According to HSE, FePb (No. 65) has a density of states within about 0.4 eV of the Fermi level of 0.335 states/eV per atom, a spin polarisation near the Fermi level of 4.08 % and a largest spin moment on one atom of 3.162 μB.
According to PET-MAD-S 1.6 (machine-learned potential), InGa2AlN2Sb2 (Pm) has a formation energy of -0.15 eV per atom.
At the HSE level, NbTiMo4 (Cmm2) shows a density of states within about 0.2 eV of the Fermi level of 0.626 states/eV per atom.
According to GGA-PBEsol, La2Ni4ZnGe3 (P-4m2) (remark: without LO-TO splitting) has a highest zone-center phonon frequency of 238 cm⁻¹.
At the HSE level, Ba4Mg3ZnGe4 (I-42m) shows a volume of 28.3 Å³ per atom.
At the r²SCAN level, Ni₂CuGa (No. 123) (+2.25% shear, axes [110] and [001]) shows a density of states within about 0.2 eV of the Fermi level of 0.313 states/eV per atom, an energy relative to the unstrained cell of 2.287 meV/atom and a shear stress of 2.861 GPa.
According to GGA-PBEsol, Mg2SnGeO6 (C2/m) (remark: doubtful: the cell and its end members may not have kept one structure) has an energy of mixing from MgGeO3 and MgSnO3 in the Cmcm structure of 11.91 meV/atom.
Measurements on unstrained ZnSe (F-43m) find an electronic permittivity of 6.1 (300 K) and a refractive index of 2.4 (at 2500 nm). According to r²SCAN, ZnSe (uniaxial strain ∥ [110]: +2.25%) has a lowest optical phonon at the zone centre (negative if imaginary) of 198.4 cm⁻¹, a mean electronic relative permittivity of 6.429 and a long-wavelength refractive index (mean over directions) of 2.535.
At the r²SCAN level, Li2GeTe3 (Imm2) shows a density of 4.273 g/cm³, a mean distance to the nearest neighbour of 2.624 Å, a lattice constant a of 4.292 Å, a lattice constant b of 13.19 Å, a lattice constant c of 6.445 Å and a mean distance from the Li site to its 4 nearest neighbours of 2.745 Å.
At the PET-OMat-S (machine-learned potential) level, InGa₃S₂Te₄ (No. 1) shows a bulk modulus of 20 GPa.
At the r²SCAN level, Rb₂SnBr₆ (No. 87) shows a calculated band gap of 1.77 eV.
At the HSE level, BaFe₂C₂ (No. 139) ((001) biaxial strain, ε = -3%) (remark: without LO-TO splitting) shows a highest zone-center phonon frequency of 624 cm⁻¹.